First-principles data

GGA-PBE run on Si2GeSn (P3m1), +2.25% uniaxial strain along [11-20], other dimensions held finished: average nearest-neighbor distance = 2.498 Å, shortest bond length from Sn to its first coordination sphere = 2.577 Å, longest Sn–X distance (X = first-shell neighbor) = 2.639 Å
SevenNet-0 (machine-learned potential) run on Zn2PtGa (F-43m) finished: formation energy = -0.3 eV atom⁻¹
optB88-vdW run on trigonal AgBr2Cu (P3m1), +1.5% equibiaxial strain in (0001) finished: calculated band gap = 0.7 eV
PBE+D3(BJ) run on rhombohedral HgPbS2 (R3m) finished: directionally averaged hole effective mass (harmonic mean) = 0.476 m₀
LDA run on trigonal ordered Ga0.5Al0.5As0.5Sb0.5 (P3m1), keeping the GaAlPSb lattice finished: minimum optical phonon frequency ω_min at the Γ point (imaginary modes negative) = 42.01 cm⁻¹
PET-OMat-S (machine-learned potential) run on monoclinic Ge2Ir3Ni5Si6 (Pm) finished: mean atomic volume = 14 A^3/atom
GGA-PBEsol run on orthorhombic CoGeNiSi (Pmc21), -2% [001] uniaxial strain finished: cell length a = 3.314 Å, unit-cell parameter b = 5.762 Å, length of lattice vector c = 5.134 Å, density = 7.396 g/cc, average nearest-neighbor distance = 2.279 Å, shortest bond length from Ge to its first coordination sphere = 2.310 Å
r²SCAN run on trigonal CMo2N2Nb (P3m1) finished: average DOS within approximately ±0.2 eV of the Fermi level = 0.317 states/eV per atom
GFN1-xTB (tight binding) run on S2W, isolated sheet, under an in-plane biaxial strain of +1.6% finished: minimum optical phonon frequency ω_min at the Γ point (imaginary modes negative) = 302.2 cm⁻¹
MS2 run on RbKHgO2 (I4mm), +2.4% uniaxial strain along [001], other dimensions held finished: calculated band gap = 2.3 eV
GGA-PBEsol run on MnP-type AsFe (Pnma), -3% equibiaxial strain in (001) finished: total magnetic moment per atom = 0.0 μB/atom
GW (G₀W₀@PBE) run on monoclinic ordered GeS0.5Te0.5 (Cm), -2% equibiaxial strain in (100) finished: calculated band gap = 0.3 eV
GLLB-SC run on B2 KCl (Pm-3m), on the lattice of TlCl finished: calculated band gap = 9.2 eV [experiment: unstrained KCl (Fm-3m): band gap = 8.4 eV (direct)]
PET-OMAD-S (machine-learned potential) run on Cs2AgInBr3Cl3 (Cmcm) finished: VRH shear modulus G = 11.53 GPa, polycrystalline Young's modulus (Hill) = 30.22 GPa, highest Γ-point phonon frequency of the simulation cell = 248.7 cm⁻¹, ΔE vs. Fmm2 order = 14.88 meV/atom, Voigt-Reuss-Hill Poisson ratio ν_VRH = 0.311, speed of sound (longitudinal, polycrystalline) = 3.037 km s⁻¹
GGA-PBEsol run on Ta2WMoC4 (Amm2) finished: formation energy = -0.2 eV atom⁻¹
r²SCAN run on hexagonal BiCo2P (P-6m2), keeping the Co2PSb lattice finished: average DOS within approximately ±0.2 eV of the Fermi level = 0.644 states/eV per atom, Fermi velocity averaged over the Fermi surface = 4.628 10⁵ m/s